Simulation summary

Task: estimate the DFT-PBEsol result for monoclinic Pb₅Si₄C₃ (Pm).
Answer: mean atomic volume 22.7 Å^3/atom